{"compound": "Ga₂HfCl₆", "space_group": "Fm3̄m, cubic", "method": "r²SCAN+rVV10", "density [g/cm³]": 3.81, "cohesive energy [eV/atom]": 3.84}
{"compound": "KLiPbCl₆", "space_group": "P3̄1c, trigonal", "method": "r²SCAN+rVV10", "density [g/cm³]": 3.08, "cohesive energy [eV/atom]": 3.01}
{"compound": "ZnWO₄", "space_group": "P6₃mc, hexagonal", "method": "PBE", "density [g/cm³]": 3.28, "energy above competing phases [meV/atom]": -43, "cohesive energy [eV/atom]": 5.63, "measured": "ZnWO4 (wolframite, P2/c): density 7.872 g/cm³ (298 K, X-ray diffraction)"}
{"compound": "BaInO₂Cl", "space_group": "P6̄m2, hexagonal", "method": "r2SCAN", "density [g/cm³]": 4.59, "energy above competing phases [meV/atom]": 501, "cohesive energy [eV/atom]": 4.20}
{"compound": "SnS2", "space_group": "Fd-3m", "method": "r2SCAN", "density [g/cm³]": 4.27, "energy above competing phases [meV/atom]": -79, "cohesive energy [eV/atom]": 3.54, "measured": "SnS2 (P-3m1): cohesive energy 3.49 eV per atom (heats of formation); SnS2 (berndtite, P-3m1): density 4.5 g/cm³ (synthetic)"}
{"compound": "CsClF₂", "space_group": "I4/mcm, tetragonal", "method": "r2SCAN", "density [g/cm³]": 3.68, "cohesive energy [eV/atom]": 2.76}
{"compound": "MgPd4As2", "space_group": "P42/mnm", "method": "r2SCAN", "density [g/cm³]": 8.49, "cohesive energy [eV/atom]": 3.85, "states at Fermi level [per eV per atom]": 0.25}
{"compound": "GdPt₂Si₂", "space_group": "P4/nmm, tetragonal", "method": "r2SCAN", "density [g/cm³]": 11.57, "cohesive energy [eV/atom]": 6.10, "states at Fermi level [per eV per atom]": 0.44}
{"compound": "KTaS₃", "space_group": "Pna2₁, orthorhombic", "method": "r²SCAN+rVV10", "density [g/cm³]": 4.23, "cohesive energy [eV/atom]": 4.99}
{"compound": "CaNiAl₂", "space_group": "Cmcm, orthorhombic", "method": "PBE", "density [g/cm³]": 3.37, "energy above competing phases [meV/atom]": -27, "cohesive energy [eV/atom]": 3.87, "states at Fermi level [per eV per atom]": 0.48}
{"compound": "LuCu₅S₄", "space_group": "C2/c, monoclinic", "method": "r2SCAN", "density [g/cm³]": 6.25, "cohesive energy [eV/atom]": 4.28, "measured": "LuCu5S4 (hexagonal Cu5RTe4 type): density 5.77 g/cm³ (direct density measurement)"}
{"compound": "Cu2Mn4Te5", "space_group": "C2", "method": "r2SCAN", "density [g/cm³]": 5.40, "cohesive energy [eV/atom]": 3.31}
{"compound": "ScCo₂C₂", "space_group": "I4/mmm, tetragonal", "method": "r2SCAN", "density [g/cm³]": 6.81, "energy above competing phases [meV/atom]": 199, "cohesive energy [eV/atom]": 5.83, "states at Fermi level [per eV per atom]": 0.53}
{"compound": "KMn₂SbO", "space_group": "I4mm, tetragonal", "method": "r2SCAN", "density [g/cm³]": 4.30, "cohesive energy [eV/atom]": 3.38, "states at Fermi level [per eV per atom]": 0.158}
{"compound": "ErRhBe", "space_group": "Pnma, orthorhombic", "method": "PBE", "density [g/cm³]": 9.38, "energy above competing phases [meV/atom]": 38, "states at Fermi level [per eV per atom]": 0.58}
{"compound": "Rb₃Ca₂MgBi₃", "space_group": "Cmme, orthorhombic", "method": "r²SCAN+rVV10", "density [g/cm³]": 4.59, "energy above competing phases [meV/atom]": 6, "cohesive energy [eV/atom]": 2.61}
{"compound": "ScFe₄P₂", "space_group": "P4₂/mnm, tetragonal", "system": "without spin polarization", "method": "r2SCAN", "density [g/cm³]": 6.71, "cohesive energy [eV/atom]": 4.64, "states at Fermi level [per eV per atom]": 1.14}
{"compound": "Mn3(BO3)2", "space_group": "R3c", "method": "r²SCAN+U", "density [g/cm³]": 3.74, "energy above competing phases [meV/atom]": 30, "measured": "Mn3(BO3)2 (jimboite, Pnnm): density 4.09 g/cm³ (calculated from X-ray cell)"}
{"compound": "CsKGeF₆", "space_group": "P6₃mc, hexagonal", "method": "r2SCAN", "density [g/cm³]": 3.89, "energy above competing phases [meV/atom]": 14, "cohesive energy [eV/atom]": 4.18}
{"compound": "LaAsTe", "space_group": "I4/mmm, tetragonal", "method": "PBE", "density [g/cm³]": 6.63, "energy above competing phases [meV/atom]": 72, "cohesive energy [eV/atom]": 4.44, "states at Fermi level [per eV per atom]": 0.37}
{"compound": "B2 TiZn", "space_group": "Pm3̄m, cubic", "method": "PBE", "density [g/cm³]": 6.05, "energy above competing phases [meV/atom]": -15, "cohesive energy [eV/atom]": 3.39, "states at Fermi level [per eV per atom]": 0.25}
{"compound": "Rb₃Cu₄Br₁₂", "space_group": "Im3̄m, cubic", "method": "r²SCAN+rVV10", "density [g/cm³]": 4.70, "energy above competing phases [meV/atom]": 64, "cohesive energy [eV/atom]": 2.79, "states at Fermi level [per eV per atom]": 0.31}
{"compound": "La₂AgFeO₆", "space_group": "P2₁/c, monoclinic", "method": "r²SCAN+U", "density [g/cm³]": 6.88, "energy above competing phases [meV/atom]": 53}
{"compound": "Na₄AuB₃O₆", "space_group": "Im3̄m, cubic", "method": "PBE", "density [g/cm³]": 2.61, "energy above competing phases [meV/atom]": 506, "cohesive energy [eV/atom]": 4.68}